Calculated properties

| crystal | symmetry | theory | ΔEf [eV atom⁻¹] |
|---|---|---|---|
| GaSb4As5 | Cm | r²SCAN | 0.0 |
| V3Ni2 | I4/mmm | r²SCAN | -0.2 |